DFT results

DFT-PBEsol run on gadolinium pyrosilicate (space group C2/m) finished: Hill shear modulus = 52.46 GPa, VRH Young's modulus = 139.6 GPa, maximum local spin moment = 6.860 μB, polycrystalline Poisson's ratio ν (Hill average) = 0.331, polycrystalline P-wave velocity = 6.161 km s⁻¹, transverse sound velocity v_t of the polycrystalline aggregate = 3.100 km s⁻¹
PBEsol+SOC run on RbGeSbBr6 (space group P312) finished: theoretical minimum vertical band gap = 2.498 eV
rVV10 run on Sc2In2Se5S (space group Cm) finished: electron effective mass = 0.16 m₀
DFT (r2SCAN) run on Ti4Ni4In2SbAs (space group I-4) finished: E_form = -0.58 eV per atom
WC run on TaGaF6 (space group Fm-3m) finished: harmonic average of the effective mass of holes over crystal directions = 0.891 m₀
DFT-PBEsol run on Sr2FeAgO6 (space group R-3) finished: theoretical density = 6.034 g/cm3, mean NN distance = 2.009 Å, unit-cell edge length a = 5.596 Å, c = 13.24 Å, average Ag-site bond length (6 nearest neighbors) = 2.106 Å
optPBE-vdW run on In4Bi3N (space group P-43m) finished: atomic volume = 33.0 Å^3/atom
DFT-PBEsol run on Ti3V3Al2C4 (space group P-3m1) (remark: without LO-TO splitting) finished: top zone-centre optical mode = 698 cm⁻¹